Computed values

1. Cu₂MgSiTe₄ (space group I4̄2m): PBEsol hole conductivity effective mass (directional harmonic mean) 0.199 m0, Voigt–Reuss–Hill shear modulus 20.62 GPa, E_VRH 54.89 GPa, elastic modulus C11 72.66 GPa, elastic modulus C12 47.33 GPa
2. La₃YPd₄O₁₀ (lanthanum yttrium palladium oxide) (space group Pm): PBEsol Voigt–Reuss–Hill shear modulus 55.08 GPa, E_VRH 146.9 GPa, maximum phonon frequency at Γ (simulation cell) 579.9 cm⁻¹, formation energy referenced to the P42/m phases of La₂Pd₂O₅ and Y₂Pd₂O₅ 4.771 meV atom⁻¹, Hill-averaged Poisson ratio 0.334, longitudinal wave speed cL in a polycrystal 5.406 km s⁻¹
3. TaV2C2 (space group R-3m): MACE-MPA-0 (machine-learned potential) E_form -0.57 eV atom⁻¹
4. SrLi₂Al₃ intermetallic (space group P6/mmm): PET-MAD-S 1.6 (machine-learned potential) E_form -0.20 eV atom⁻¹
5. V₂MnIr₃ intermetallic (space group P4/mmm): AM05 DOS within ~0.4 eV of EF 1.247 states/eV per atom, spin polarization P close to the Fermi level -21.31 %, maximum local spin moment 3.298 Bohr magnetons
6. Ge₇Si₃ (space group R3m), (112̄0)-plane biaxial strain: +1.6%: MACE-MPA-0 (machine-learned potential) min. optical phonon freq. at Γ (imag. as negative) 51.66 cm⁻¹
7. B1 scandium monosulfide, -1.5% uniaxial deformation along [001]: r2SCAN ρ 3.665 g cm⁻³, average nearest-neighbour interatomic distance 2.565 angstrom, shortest center-to-vertex distance in the Sc coordination polyhedron 2.565 angstrom, largest Sc–ligand distance in the first coordination shell 2.608 angstrom, mean strain normal to the load axis 0.146 %; vs expt.: unstrained ScS (Fm-3m): density 3.59 g/cm³ (pycnometry)
8. MgZr₂Ti intermetallic (space group P4/mmm): PBEsol resistivity ρ at 300 K 40.6 μΩ cm
9. PbZnAg₂S₂Te₂ (space group Fmm2): PBEsol V/N 26.6 Å^3/atom
10. MgZnTe₂ (magnesium zinc telluride) (space group Pmc2₁), (100)-plane biaxial strain: -1.2%: r2SCAN (remark: without LO-TO splitting) highest optical phonon frequency at Γ 264 cm⁻¹
11. In₃Al₂P₅ (indium aluminum phosphide) (space group Imm2): r2SCAN (remark: without LO-TO splitting) highest optical phonon frequency at Γ 426 cm⁻¹
12. AgNa₃Br₃I (space group Cm): PBEsol aggregate shear-wave velocity VS 0.794 km s⁻¹, Debye temperature from elastic constants 82.27 K
13. Hf₂TiTe₆ (hafnium titanium telluride) (space group P3̄m1), +2% (0001) biaxial strain, out-of-plane dimension fixed: HSE06+D3(BJ) (remark: doubtful) energy relative to the unstrained structure 7.111 meV atom⁻¹
14. Mg₃HgIr₂Cu₆ intermetallic (space group R3m): PET-MAD-S 1.6 (machine-learned potential) aggregate shear-wave velocity VS 2.380 km s⁻¹, Debye temperature from elastic constants 324.0 K
15. Ag₆TeSe₆ (space group R3̄m): HSE06 DOS within ~0.4 eV of EF 0.327 states/eV per atom
16. Al3PAs2 (space group Imm2): PET-OMat-S (machine-learned potential) (remark: without LO-TO splitting) highest optical phonon frequency at Γ 409 cm⁻¹
17. Ni3Si2 (space group R-3m): PBEsol V/N 11.9 Å^3/atom
18. MgZnPtO₄ (magnesium zinc platinum oxide) (space group Imma): r2SCAN+D3(BJ)-ATM conduction-band effective mass 0.47 m0
19. Mg₂HfZr₃In₆ intermetallic (space group I4mm), under an applied pressure of 1.5 GPa: PET-OMAD-S (machine-learned potential) V/N 21.0 Å^3/atom
20. AgInS2 (space group R3m): PET-OMat-S (machine-learned potential) E_form -0.36 eV atom⁻¹
21. InAl₄Sb₅ (indium aluminum antimonide) (space group I4̄m2): r2SCAN (remark: without LO-TO splitting) highest optical phonon frequency at Γ 335 cm⁻¹
22. wurtzite zinc sulfide: DD-RSH-CAM calculated Eg 4.15 eV; vs expt.: band gap 3.91 eV (2H, 2 K, gap at Gamma)
23. strontium orthosilicate (space group Fddd): r2SCAN+D3(BJ)-ATM conduction-band effective mass 0.43 m0
24. Mn2CoIn (space group F-43m): CHGNet 0.3.0 (machine-learned potential) (remark: not the ground state) min. optical phonon freq. at Γ (imag. as negative) 112.3 cm⁻¹
25. TaTi₃Se₆Te₂ (space group P2/m): rVV10 bulk modulus 37 GPa
26. V₂Mn intermetallic (space group I4/mmm), (110)-plane biaxial strain: -1%: MS-B86bl DOS within ~0.2 eV of EF 0.481 states/eV per atom, mean Fermi velocity ⟨vF⟩ 5.090 10⁵ m/s, energy relative to the unstrained structure 3.463 meV atom⁻¹, mean in-plane stress σ∥ (positive = tensile) -4.398 GPa
27. AlGaPSb (space group Pmm2): r2SCAN E_form -0.36 eV atom⁻¹
28. MgCd2Hg2S5 (space group R3m): PET-OMat-S (machine-learned potential) V/N 25.8 Å^3/atom
29. LuCsSeTe (space group R3m): optB88-vdW V/N 34.4 Å^3/atom
30. WNbGeC₃ (space group P3m1): BEEF-vdW E_form 0.42 eV atom⁻¹
31. Bi2O2S (space group P-3m1), +2% biaxial strain in the (0001) plane: AM05 V/N 18.6 Å^3/atom
32. PbLi₂GeSe₃S (space group Cm): r2SCAN calculated Eg 2.06 eV